First-principles data

Crystal, Case, Method, Remark, "Vacuum level (VL) shift due to the adsorbate, referenced to the adsorbate-free surface [eV]"
wurtzite ZnO(10-10) hydroxylated to 3.0 terminal and 3.0 bridging OH plus 3.0 adsorbed H₂O per nm², "adsorbed product of the step O-H* + InMe3 → O-InMe2* + CH4, at a coverage of 0.75/nm²", r2SCAN on r2SCAN+rVV10 geometries, the product may have lower forms, -0.14
"bare Ge(100), with buckled dimers (p(2×2))", "intact adsorbed thiophene, coverage 0.78 per nm²", r2SCAN on r2SCAN+rVV10 geometries, -, -0.28
bare MgO(100), "intact adsorbed GaEt3, coverage 0.71 per nm²", r2SCAN on r2SCAN+rVV10 geometries, -, 0.40
"Si0.5Ge0.5(100)-(2×1), with one H on each dimer atom", "adsorbed product of the step Si-H* + MgCp2 → Si-Mg(C5H5)* + CpH, coverage 0.82 per nm²", r2SCAN on r2SCAN+rVV10 geometries, one random arrangement of the alloy; the product may have lower forms, -0.29
"β-Si₃N₄(0001) (6.0 NH₂/nm², 6.0 NH/nm²)", "adsorbed product of the step N-WCl4* + N2H4 → N-WCl3(NHNH2)* + HCl (earlier: WCl5 binds at N-H and loses Cl as HCl), at a coverage of 0.67/nm²", r2SCAN on r2SCAN+rVV10 geometries, the product may have lower forms, 1.41
"HfO₂ (amorphous, 6.7 surface OH per nm²)", "reacted CF2 (turned into CHF2 (with H from the slab, on Hf and O)), at a coverage of 0.84/nm²", r2SCAN on r2SCAN+rVV10 geometries, "one small patch, and a learned potential made the glass; other products may be lower", 0.16
amorphous Al₂O₃ with 7.2 F atoms/nm², "intact adsorbed GaEt3, at a coverage of 0.90/nm²", r2SCAN on r2SCAN+rVV10 geometries, "one small patch, and a learned potential made the glass; the surface is metastable, as it has a lower form; a bond of the surface opens", -0.86
"Si(100)-(2×1), with one NH2 and one H on each dimer, and every NH2 on the same side of the row", "intact adsorbed GaMe3, coverage 0.85 per nm²", r2SCAN on r2SCAN+rVV10 geometries, -, 0.62
α-cristobalite SiO2(101) with 4.9 single silanols per nm², "adsorbed product of the step O-VO(OiPr)2* + H → O-VO(OiPr)* + iPrOH (earlier: VO(OiPr)3 binds at O-H and loses OiPr as iPrOH), coverage 0.61 per nm²", r2SCAN on r2SCAN+rVV10 geometries, the product may have lower forms, 0.12
"InGaZnO₄ (amorphous, 6.9 surface OH per nm²)", "intact adsorbed ZnEt2, at a coverage of 0.43/nm²", r2SCAN on r2SCAN+rVV10 geometries, "one small patch, and a learned potential made the glass; the surface is metastable, as it has a lower form", 0.01
hydroxylated (0001) surface of hexagonal La₂O₃ with 10.0 OH groups per nm², "adsorbed product of the step O-H* + Zr(NMe2)4 → O-Zr(NMe2)3* + HNMe2, at a coverage of 0.83/nm²", r2SCAN on r2SCAN+rVV10 geometries, "one of several forms of this termination; the surface is metastable, as it has a lower form; the product may have lower forms", 0.80
diamond(111) slab whose top C atoms each bear a single H, "adsorbed product of the step C-H* + HfCl4 → C-HfCl3* + HCl, at a coverage of 1.14/nm²", r2SCAN on r2SCAN+rVV10 geometries, the product may have lower forms, 0.84